According to WC, TiHfCN (space group P4/mmm) (+1.5% biaxial strain in the (001) plane) has an electronic density of states near the Fermi level (within about 0.2 eV) of 0.292 states/eV per atom, an average Fermi velocity of 6.732 10⁵ m/s, a strain-induced change in total energy of 9.507 meV per atom and a half-trace of the in-plane stress tensor (compression negative) of 9.482 GPa.
At the rev-vdW-DF2 level, BaZn$_2$PAs (space group P4mm) shows a calculated E$_{gap}$ of 0.0 eV.
At the MACE-MPA-0 (machine-learned potential) level, TaSbSe$_5$ (space group Cmcm) shows a formation energy from the elements of 0.0 eV atom⁻¹.
According to PBE+D3(BJ), ordered Cd$_{0.5}$Hg$_{0.5}$Cl$_2$ (space group C2/m) has an electron band mass of 0.42 m0.